DFT results

Formula, System, Method, Remark, Estimated asymptotic outward kinetic energy of N for an initial recoil energy of 3.786 eV [eV], Estimated asymptotic outward kinetic energy of N for an initial recoil energy of 5.242 eV [eV]
initially clean Cu(111) with 1.5 N atoms added per nm², "recoil ejection of N from the surface, momentum imparted along the outward normal to the topmost atom, N, held to the surface by 3 N-Cu bonds, 0.66 nm² surface cell at 0 K", r²SCAN molecular dynamics, not checked against measurements, 0.08, 1.62